According to PBEsol, ScIrGa (space group P$\bar{6}$2m, No. 189) has a formation enthalpy of -0.84 eV atom⁻¹.